DFT-r2SCAN predicts that a N interstitial defect in Eu2Si (Pnma) has a Δμ_tot of the cell upon incorporation of a single N atom of -1 Bohr magnetons.